We ran HSE06 hybrid DFT on a (010)-oriented surface of AuGaTe3 (P-1) (t_film = 19.2 Å) (remark: doubtful: it includes the strain energy of another functional's geometry) and found that its surface energy γ is 0.12 J m-2.

We ran HSE06 hybrid DFT on a neutral C interstitial (C_i) in Ni6In2BiSb (P-6m2) (calculated in a cell of 30 atoms) and found that its DOS within ~0.4 eV of EF is 0.381 states/eV per atom.

When Pt4Pd3 (Immm) is calculated with MACE-MPA-0 (machine-learned potential), the average volume per atom is 15.5 Å^3/atom.

We ran HSE06 hybrid DFT on ordered Ti5Ta0.5Nb0.5 (C2/m) and found that its calculated bandgap energy is 0.00 eV.

When a (001)-oriented surface of RhCo (I4_1/amd) (t_film = 12.9 Å) is calculated with DFT (PBEsol), the surface energy γ is 2.80 J m-2.

We ran HSE06 hybrid DFT on a (100)-oriented surface of Mg2Cd3S4Se (Imm2) (t_film = 8.2 Å) and found that its calculated bandgap energy is 3.08 eV.

We ran r²SCAN+SOC on a (11-20)-oriented surface of Sc4GaGeC2 (P-6m2) (t_film = 4.9 Å) and found that its DOS within ~0.2 eV of EF is 0.180 states/eV per atom.

We ran r2SCAN meta-GGA on ordered PbS0.4Se0.6 (Immm) (remark: doubtful) and found that its average electron effective mass is 0.16 m0.